Simulation summary

Calculations on hexagonal Zr₄GaC₃ (P6₃/mmc, no. 194) with DFT (r2SCAN) yield a formation energy of -0.94 eV/atom.
With DFT (r2SCAN), we obtain for cubic Ge₃₂PSe₃₁ (Pm3̄m, no. 221) a formation energy of -0.12 eV/atom.
Calculations on K4OI2 (I4/mmm) with DFT (r2SCAN) yield a formation energy of -1.52 eV/atom.
Calculations on orthorhombic Na₃AuGe₄ (Pmmn, no. 59) with DFT (r2SCAN) yield a formation energy of -0.22 eV/atom.
Calculations on monoclinic Al₁₀Si₂O₁₉ (Pm, no. 6) with DFT (r2SCAN) yield a formation energy of -3.18 eV/atom.
Calculations on rhombohedral Ca₂Pd₃Ga (R3̄m, no. 166) with DFT (r2SCAN) yield a formation energy of -0.81 eV/atom.
Calculations on triclinic Y₁₆C₂₈O (P1, no. 1) (spin-restricted) with DFT (r2SCAN) yield a formation energy of -0.53 eV/atom.
With r2SCAN+rVV10, we obtain for monoclinic CuNb₃O₈ (P2₁/c, no. 14) a formation energy of -2.63 eV/atom.
Calculations on tetragonal SrRu₂Ge₂B (P4/mmm, no. 123) with DFT (r2SCAN) yield a formation energy of -0.48 eV/atom.
With hybrid DFT (HSE06), we obtain for tetragonal CoNb₂O₆ (cobalt niobate) (P4₂/mnm, no. 136) a formation energy of -2.49 eV/atom.
Calculations on cubic Zr₆Pd₇Ga₁₆ (Fm3̄m, no. 225) with DFT (r2SCAN) yield a formation energy of -0.63 eV/atom.
With r2SCAN+rVV10, we obtain for Zr4GeTe5 (C2/m) a formation energy of -0.98 eV/atom.